r2SCAN+U run on K₂VO(P₂O₇) (P4bm) finished: electron mass (in the ab plane) = 20 m_e
DFT (r2SCAN) run on AcB2O4Br (P-1) finished: electron mass (at 7° from the normal to the bc plane) = 0.62 m_e, electron mass (at 6° from b) = 3.5 m_e, electron mass (at 7° from the normal to the ab plane) = 8.9 m_e
r2SCAN+U run on MnFe₃(PO₄)₄ (Pm) finished: electron mass (along b) = 0.99 m_e, electron mass (along a) = 8.3 m_e
DFT (r2SCAN) run on KMnRuO₆ (P312) finished: electron mass (in the ab plane) = 4.1 m_e
DFT (r2SCAN) run on Rb₂Cr₂NpS₆ (C2/m) finished: electron mass (along a) = 0.99 m_e, electron mass (along b) = 1.1 m_e
DFT (r2SCAN) run on La(OH)S (P2₁/m) finished: electron mass (along b) = 1.1 m_e, electron mass (at 4° from a) = 1.5 m_e, electron mass (at 4° from the normal to the ab plane) = 2.2 m_e
DFT (r2SCAN) run on NaCuZnF₆ (P3̄1c) finished: electron mass (in the ab plane) = 27 m_e
r2SCAN+U run on heterosite iron phosphate finished: electron mass (along b) = 9.6 m_e, electron mass (along a) = 29 m_e, electron mass (along c) = 38 m_e